DFT results

Formula	Symmetry	Functional	Remark	Result
VSrF₇	P2₁/m, #11	r²SCAN	-	DOS effective mass m_d* of the conduction band 26 m₀; effective density of states in the conduction band at 300 K 3.4e+21 cm^-3; energy separation to the next conduction band 0.00 eV; hole effective mass m_h* 6.0 m₀; density of states effective mass of holes 5.7 m₀; VB effective density of states at 300 K 3.4e+20 cm^-3
Ni₃CoLa₂Ge₄	P4̄m2, #115	r²SCAN	-	shear modulus G 59.7 GPa; Young modulus 153 GPa; Poisson's ratio ν 0.28; theoretical density 7.79 g/cm³; B 116 GPa; universal elastic anisotropy index 0.50
Bi₂TlSr₃	Immm, #71	r2SCAN+rVV10	-	R at λ = 450 nm 49 %; R at λ = 550 nm 47 %; R at λ = 633 nm 51 %; R at λ = 650 nm 51 %
Sr4Pd4Si	P42/n	r²SCAN	-	mean atomic volume 26.7 Å3/atom
C₁₁H₁₀Cl₂N₄OZn	Fdd2, #43	HSE	-	calculated E_g 4.46 eV
HfBiSe	P3m1, #156	r2SCAN+rVV10	-	N(E_F) 0.43 per eV per atom
GaNiCa	Pnma, #62	r²SCAN	-	free-carrier plasma energy without interband screening 3.58 eV; minimum unscreened plasma energy over polarizations 3.26 eV; first (lowest) plasmon energy 13.03 eV; localized surface plasmon resonance quality factor −ε_1/ε_2 at 633 nm 0.42; solar-weighted absorptance of an optically thick sample 41 %; visible light transmission (VLT) through a 10 nm film 34 %
Pd₃Ge	Pm3̄m, #221	r²SCAN	metallic, and in good metals electrons carry most of the heat	B/G 3.22; longitudinal wave velocity 4.78 km/s; S-wave velocity V_S 2.24 km/s; average acoustic velocity 2.52 km/s; Debye temp. 306 K; κ_L,min 0.86 W m-1 K-1
Zn₂Ru₃La₅	I2₁3, #199	r²SCAN	-	E_form -0.39 eV/atom
NiPdPt4	P4/mmm	r²SCAN	-	imaginary part of the dielectric constant due to interband transitions at 3 eV 11; imaginary part of the dielectric constant due to interband transitions at 5 eV 4.8
GaPdNb₆	Pm3̄, #200	r²SCAN	-	calculated E_g 0.00 eV
NiRb₂Br₂Cl₄	I4/mmm, #139	r2SCAN+U+rVV10	-	mean atomic volume 26.4 Å3/atom